At the optB86b-vdW level, a bilayer of WSSe (Se-W-S from the bottom) on WSSe (S-W-Se from the bottom) sliding from AbA BcB to AbA CaC stacking (at -2% biaxial strain, sites lettered from the bottom, anions in capitals) (remark: not checked against measurements) shows a strained lattice constant a (fixed at the isolated layer's value at this strain) of 3.167 Å, a change in the electrostatic potential step (top vacuum minus bottom vacuum) of 57.9 mV, an out-of-plane 2D switchable polarisation (magnitude of ΔPz/2) of 0.256 pC/m, a single-layer 2D elastic constant C11 of 161.3 N/m and a single-layer 2D elastic constant C12 of 30.4 N/m.
According to r²SCAN+rVV10, a 6-atom Fe cluster on bare β-Si3N4(0001) (lowest heaped or upright form) (remark: the surface is metastable, as it has a lower form) has a smallest Fe-Fe separation within the cluster of 2.35 Å, a d_min to surface N of 1.91 Å, a net Bader charge of the cluster of 2.53 e, a net Hirshfeld spin moment of the cluster of 19.5 μ_B and a binding energy of the cluster to the surface, relative to the free cluster in the same frozen geometry (positive if bound) of 15.11 eV.
According to DD-r²SCAN, the Ca-P pair (Ca_Ga–P_N) in gallium nitride (GaN) (M_tot = 0 μ_B at q = +3, M_tot = 1 μ_B at q = +2, metastable state at q = +3) (remark: it has rearranged away from the named sites; one charge is never the lowest (negative U); the same atoms are lower as another defect; such barriers missed their lab check, and real ones can be far lower) has a classical barrier to hole trapping by the defect in charge state +2, from configuration-coordinate curves of 0.03 eV and a Marcus barrier for valence-band hole capture by the +2 charge state of 0.03 eV.
According to HSE06 on r²SCAN geometries, an O atom (bonded to 2 Ga and 1 Zn; 3.28 Å from the defect) at interstitial H (charge -1; as a hydroxyl; nearest metals Ga at 2.3 Å, Zn at 2.4 Å, Ga at 2.5 Å, Ga at 2.5 Å and Zn at 2.7 Å) in Ga-Zn-O in the amorphous phase (Ga:Zn at. ratio 2:1) (remark: such values missed their lab check; a learned potential made the glass; metals trap two of the electrons; includes a lasting rearrangement of the glass) has a nuclear quadrupole coupling constant C_Q of ¹⁷O of 6.04 MHz.
According to DD-PBE0 on HSE06 geometries, the B-B pair (B_C–B_C) in cubic diamond (carbon) (charge -1, spin 1/2, about D3d symmetry, nucleus: C with 4 C at 1.54 to 1.55 Å, 2.85 Å from the atom with the most spin, mean of 6 alike) has a carbon-13 contact hyperfine coupling of -1.85 MHz, a ¹³C anisotropic hyperfine parameter b (A∥ = a + 2b) of 0.33 MHz and a spin density integrated over the atom's Voronoi cell of -0.001 electrons.
At the r²SCAN+rVV10 level, the reaction Nb-O + H2 → Nb-H + H-O of one molecule with one Nb-O bond in Nb2O5 in non-crystalline form (avg. over 3 typical bond sites) (remark: barely checked against measurements; a learned potential made the glass; probably about 0.2 eV too low, to judge by coupled cluster on molecules; the search is unsure in glasses with a metal; reducing the cations instead may be far more favourable; at some sites the attacked bond doesn't fully break; at some sites a higher saddle may lie on the way) shows a transition state energy ETS (referenced to the free gas and pristine glass) of 1.73 eV.
According to DD-PBE0 on HSE06 geometries, the O-O pair (O_P–O_P) in indium phosphide (InP) (+1 charge state, S = 1/2, symmetry close to Cs) (remark: this charge is never the stable one) has an integrated spin density summed over all In sites of 0.45 electrons, an integrated spin density summed over all O sites of 0.14 electrons and an integrated spin density summed over all P sites of 0.41 electrons.
According to LAK with a full core hole on r²SCAN geometries, an O atom (neighbours Ga at 1.86 Å (which has 4 O), Ga at 1.92 Å (5 O), In at 2.12 Å (5 O); 3.59 Å from the defect) at an O vacancy (charge 0; the missing O was bonded to 1 In and 2 Ga; nearest metals Ga at 1.5 Å, In at 1.8 Å, Ga at 2.3 Å, Ga at 3.2 Å and Ga at 3.4 Å) in In-Ga-O in the amorphous phase (In:Ga at. ratio 1:5) (broadened by 1 eV, energy scale aligned to the experimental peak of ZnO) (remark: such values missed their lab check; a learned potential made the glass) has an O K-edge onset energy (σ = 0.25 Mb) of 532.47 eV, an intensity-weighted mean energy of the O K-edge absorption (528–548 eV) of 538.64 eV, a X-ray absorption peak energy Ep (O K edge, 1st of 3 peaks) of 533.9 eV, an energy position of oxygen K-edge XANES peak 2 of 3 of 537.9 eV and an O K-edge XANES peak position (peak 3 of 3) of 541.8 eV.
According to r²SCAN on HSE06 geometries, the Al-vacancy pair (Al_Zr–V_O) in monoclinic zirconia (charge 0, spin 1/2, on the O site with 3 Zr at a mean 2.09 Å, about C1 symmetry, nucleus: Zr with 6 O at 2.04 to 2.29 Å, 3.45 Å from the atom with the most spin) has a spin density integrated over the atom's Voronoi cell of 0.253 electrons.
At the HSE06 on r²SCAN geometries level, an O atom (bonded to 2 In and 1 Zn; 3.29 Å from the defect) at an O vacancy (charge 0; the missing O was bonded to 3 In; nearest metals In at 1.7 Å, In at 2.1 Å, In at 2.5 Å, In at 3.1 Å and In at 3.1 Å) in amorphous In-Ga-Zn-O (In:Ga:Zn = 4:1:1) (remark: such values missed their lab check; a learned potential made the glass; it may ionize in a larger cell) shows a nuclear quadrupole coupling constant C_Q of ¹⁷O of 4.54 MHz.
According to r²SCAN ΔSCF, a hydroxyl's O at interstitial H (charge -1; with two electrons trapped on metals) in amorphous In-Ga-Zn oxide (In:Ga:Zn = 1:1:2) (remark: a learned potential made the glass; without the cell's charged background, about 0.2 eV higher per unit of positive charge; most sites may ionize in a larger cell; some sites aren't minima in HSE06; most sites include a lasting rearrangement of the glass; most sites are probably less stable than at charge +1) has an O 1s core-level shift (CLS) averaged over 33 sites and referenced to the mean O binding energy in the defect-free film of 1.05 eV, an O 1s chemical shift with respect to the average O 1s binding energy in the defect-free film, lowest of 33 sites of 0.17 eV, an O 1s binding energy minus its mean over O atoms in the defect-free film, highest of 33 sites of 1.87 eV, an O 1s core-level shift (CLS) from the mean O 1s binding energy of the defect-free film, averaged over the 3 sites with 1 Ga and 1 Zn nearest neighbours of 0.91 eV and an O 1s core-level shift (CLS) from the mean O 1s binding energy of the defect-free film, averaged over the 3 sites with 2 In and 1 Ga nearest neighbours of 1.18 eV.
According to r²SCAN, O-site N in magnesium oxide (MgO) (charge +4, Cs symmetry, local vibrational mode: the 4th highest of 4, mainly a stretch of Mg-N) (remark: its lab check passed, but had no case like this; may lie within the host's longitudinal optical band) has a harmonic frequency of 718 cm^-1, a harmonic wavenumber after ¹⁴N → ¹⁵N isotopic substitution at the defect N atom of 712 cm^-1 and a harmonic wavenumber (²⁶Mg in place of ²⁴Mg at a Mg 1.96 Å from the defect's N) of 711 cm-1.